Simulation summary

Calculations on Y5Ti3N8 [R-3m] with PBEsol yield a phonon-limited resistivity along the most conductive direction at 300 K of 26.44 μΩ·cm, an electrical resistivity anisotropy ratio (max/min) of 1.13, a resistivity due to phonon scattering at 77 K, calculated with Ziman's formula of 2.92 μΩ·cm, a temperature coefficient of resistivity (TCR) due to electron-phonon scattering at 300 K of 0.424 % per K, a Drude transport lifetime τ_tr at T = 300 K of 7.0 fs and a plasma frequency (PBEsol) of 4.94 eV.